rev-vdW-DF2 gives In₄Ga₂Te₃Se₃ (#156) (+2.4% biaxial strain in (0001), no Poisson relaxation) an energy relative to the unstrained cell of 7.718 meV/atom and a mean in-plane stress, positive in tension of 1.716 GPa.

DFT-PBEsol gives FeRh₄AuGa₂ (#123) ((001) in-plane biaxial strain of +3%) an energy relative to the unstrained cell of 0.742 meV/atom and a mean in-plane stress, positive in tension of 0.206 GPa.

DFT-r2SCAN predicts that Pd₄Ag (#166) (+2% uniaxial strain parallel to [11-20]) has an energy relative to the unstrained cell of 2.461 meV/atom and a uniaxial stress, positive in tension of 2.095 GPa.

DFT-PBEsol predicts that Cd₄Zn₄Se₇Te (#25) (+4.5% [001]/[100] shear strain) has an energy relative to the unstrained cell of 4.488 meV/atom and a shear stress of 1.229 GPa.

SCAN+rVV10 gives Bi8Te3 (R-3m) (-3% uniaxial strain along [0001], other dimensions held) an energy relative to the unstrained cell of 5.112 meV/atom and a uniaxial stress, positive in tension of -1.707 GPa.

MACE-MPA-0 (machine-learned potential) predicts that Hf₂CoCu₃Al₂ (#156) (+0.8% uniaxial strain parallel to [11-20]) has an energy relative to the unstrained cell of 0.542 meV/atom and a uniaxial stress, positive in tension of 1.449 GPa.

PBEsol+D3 predicts that Te (P3121) (+1.2% uniaxial strain along [0001]) (remark: doubtful: it relaxed to a cell whose proportions differ from the given one's by over 8%) has an energy relative to the unstrained cell of 0.918 meV/atom and a uniaxial stress, positive in tension of 0.761 GPa.

MACE-MPA-0 (machine-learned potential) predicts that Cd₄S₂SeTe (#156) (-2% uniaxial strain parallel to [0001]) has an energy relative to the unstrained cell of 1.960 meV/atom and a uniaxial stress, positive in tension of -1.032 GPa.

DFT-PBEsol gives a freestanding sheet of Ge₂SeTe (strained +1.5% along both in-plane axes) an energy relative to the unstrained cell of 3.262 meV/atom and a mean in-plane stress, positive in tension of 0.892 N/m.

DFT-PBEsol predicts that CdZnO2 (P3m1) (+0.5% uniaxial strain along [1-100]) has an energy relative to the unstrained cell of 0.059 meV/atom and a uniaxial stress, positive in tension of 0.360 GPa.

MACE-MPA-0 (machine-learned potential) predicts that TiWRu₃Co₃ (#115) ((100) in-plane biaxial strain of -1%) has an energy relative to the unstrained cell of 2.675 meV/atom and a mean in-plane stress, positive in tension of -3.360 GPa.

DFT-r2SCAN predicts that bismuth niobate (#15) ((010) in-plane biaxial strain of +1.5%) has an energy relative to the unstrained cell of 4.885 meV/atom and a mean in-plane stress, positive in tension of 4.129 GPa.

PET-OMat-S (machine-learned potential) gives CoNiFe₆ (#65) (+2.25% [010]/[100] shear strain) an energy relative to the unstrained cell of 2.106 meV/atom and a shear stress of 2.599 GPa.

rigid-ion Morse (force field) gives alpha-PbO2-type stannic oxide ((100) in-plane biaxial strain of -1.5%) an energy relative to the unstrained cell of 5.038 meV/atom and a mean in-plane stress, positive in tension of -4.610 GPa.

rMS-RPBEl predicts that NbAu₂ (#191) ((0001) in-plane biaxial strain of +3%) has an energy relative to the unstrained cell of 38.21 meV/atom and a mean in-plane stress, positive in tension of 11.53 GPa.

MACE-MPA-0 (machine-learned potential) predicts that Hg2Cd3Se4Te (Imm2) (-1% biaxial strain in the (100) plane) has an energy relative to the unstrained cell of 1.221 meV/atom and a mean in-plane stress, positive in tension of -0.614 GPa.